Calculated properties

BeCdZnS3 in P3m1 / GLLB-SC / electron effective mass: 0.23 m_e
CdZnTe2 in P3m1, -2% uniaxial strain along [11-20] / rev-vdW-DF2 / electron effective mass: 0.05 m_e
ordered GeS0.25Se0.75 in Pm, -1.6% biaxial strain in the (001) plane / rev-vdW-DF2 / electron effective mass: 0.24 m_e
scandium tantalate in I-4m2, -1.5% uniaxial strain along [100] / GLLB-SC / electron effective mass: 0.66 m_e
YScInN3 in P3m1 / DFT (PBEsol) / electron effective mass: 0.46 m_e
ordered Ge0.125Si0.875C in P3m1 / GFN1-xTB (tight binding) / electron effective mass: 0.50 m_e
ordered Si0.75Ge0.25O2 in C2 / DFT (PBEsol) / electron effective mass: 0.59 m_e
15R-silicon carbide, -1.2% biaxial strain in the (0001) plane / GFN1-xTB (tight binding) / electron effective mass: 0.55 m_e [experimental value: unstrained SiC (15R, R3m): electron mass 1 m_e]
SnPtS4 in C2/m, -1% biaxial strain in the (100) plane / PBE+D3(BJ) / electron effective mass: 0.41 m_e
In2ScAlN4 in Cm / WC / electron effective mass: 0.19 m_e
AlB5As6 in P-62m / PBE+D3(BJ) (remark: doubtful: the gap is so narrow that the bands may be inverted) / electron effective mass: 0.28 m_e
SeS2 in C2 / revPBE+D3(BJ) (remark: doubtful) / electron effective mass: 0.36 m_e